DFT results

At the r²SCAN level, hexagonal MnNbSi (No. 189) shows a bulk modulus K of 158 GPa.